crystal & symmetry & system & functional & remark & result \\
\hline
fluorinated (-111) surface of monoclinic HfO$_{2}$ with 18.3 F atoms per nm² & - & C atom (bonded to H and 3 F) of intact adsorbed CHF3, coverage 0.76 per nm² & r2SCAN on r2SCAN+rVV10 geometries & the surface is metastable, as it has a lower form & Q$_{Bader}$ of C (ground state) 1.79 e; C Bader charge (core-hole state, incl. hole charge) 0.90 e; change in adsorbate Bader electron population from the ground state to the core-hole state (overestimates electron transfer) 0.07 \\
α-cristobalite SiO$_{2}$(101) surface with 4.9 single silanol groups per nm² & - & C atom (in CHCoO2; bonded to H, 2 O and Co) of the adsorbed product of the step O-Co(C5H5)* + HCOOH → O-Co(O2CH)* + CpH (earlier: CoCp2 binds at O-H and loses Cp as CpH), coverage 0.61 per nm² & r2SCAN on r2SCAN+rVV10 geometries & the product may have lower forms & Q$_{Bader}$ of C (ground state) 1.65 e; on-site spin magnetic moment μ$_{s}$ of C (ground state, no core hole) 0.01 μ_B \\
adsorbate-free Cu (111) facet & - & C atom (in C2H5; bonded to 2 H and C, and to 3 Cu of the surface) of the adsorbed product of the step ZnEt* → Zn* + Et* (earlier: ZnEt2 dissociates at its bond to Et), coverage 1.14 per nm² & r2SCAN on r2SCAN+rVV10 geometries & the product may have lower forms & Q$_{Bader}$ of C (ground state) -0.34 e; C Bader charge (core-hole state, incl. hole charge) -1.12 e; change in adsorbate Bader electron population from the ground state to the core-hole state (overestimates electron transfer) 0.72 \\
4H-SiC & P63mc & interstitial W, 4H polytype, charge +4, atom: C with 1 W at 1.87 Å and 3 Si at 1.89 to 2.06 Å, 1.9 Å from the defect & DFT (r2SCAN) & - & QTAIM atomic charge of C in the ground state -1.91 e; defect-induced change in the Bader charge on carbon 0.82 e \\
Ru(0001) with 1 ML of H in fcc sites & - & C atom (in a molecule with no bond to the surface; bonded to H and 2 C; one of 4 alike) of intact adsorbed benzotriazole, coverage 0.99 per nm² & r2SCAN on r2SCAN+rVV10 geometries & a charge-transfer final state, so the main line may lie higher & C Bader charge (core-hole state, incl. hole charge) -1.26 e; change in adsorbate Bader electron population from the ground state to the core-hole state (overestimates electron transfer) 0.59 \\